Formula, Space group, System, Theory, Remark, ω_max(Γ) [cm^-1]
Sc2CrNi9, P4/mmm, -, PET-OMat-S (machine-learned potential), without LO-TO splitting, 283
Ba2Cu6In, P-3m1, -, HSE06 hybrid DFT, without LO-TO splitting, 140
Ru6Zn5P, Immm, -, GGA-PBEsol, without LO-TO splitting, 354
Ag15P4S16Cl3, I-43d, biaxially strained by +1.5% in the (110) plane, GGA-PBEsol, without LO-TO splitting, 533
Hg3BiI3, Pm, -, PET-OMAD-S (machine-learned potential), without LO-TO splitting, 155
Ag2Ni, P-3m1, -, SOGGA11, without LO-TO splitting, 201
Co2Cu5Al, R-3m, -, MACE-MPA-0 (machine-learned potential), without LO-TO splitting, 314
BaCuTeO6, P312, -, MACE-MPA-0 (machine-learned potential), without LO-TO splitting, 621
LiRuO3, R-3, -, SevenNet-l3i5 (machine-learned potential), without LO-TO splitting, 528
C5H10N10S2, P-1, -, r2SCAN+D3(BJ), without LO-TO splitting, 3156
Fe4RhPd3, P4/mmm, -, PET-OMat-S (machine-learned potential), without LO-TO splitting, 240
PtRh4, I4/m, -, vdW-DF3-opt2, without LO-TO splitting, 213
WPt7, I4/mmm, -, GFN1-xTB (tight binding), without LO-TO splitting, 151
PuSn, Fm-3m, -, HSE06 hybrid DFT, not the ground state; doubtful; without LO-TO splitting, 129
Sc5YGaN7, R3m, -, PET-OMat-S (machine-learned potential), without LO-TO splitting, 628
Cr4TlGa, P4/nmm, -, PET-OMat-S (machine-learned potential), doubtful: it relaxed to a cell whose proportions differ from the given one's by over 8%; without LO-TO splitting, 253
CeIr3B, Pm-3m, -, GGA-PBEsol, without LO-TO splitting, 562
Ti2Ir2Co2ZnGa, P-4m2, -, PET-OMat-S (machine-learned potential), without LO-TO splitting, 299
Mn2Ni2Al7, C2/m, -, PET-OMat-S (machine-learned potential), without LO-TO splitting, 452
Ag8Ni, I4/mmm, -, PET-OMat-S (machine-learned potential), without LO-TO splitting, 158
Au4AgSb, Cmmm, -, GGA-PBEsol, without LO-TO splitting, 147
FeAg2Al3Ga3, P-62m, -, MACE-MPA-0 (machine-learned potential), without LO-TO splitting, 293
FePd7, Fm-3m, -, SevenNet-0 (machine-learned potential), without LO-TO splitting, 194
Ni2InBi, P4mm, -, HSE06 hybrid DFT, without LO-TO splitting, 199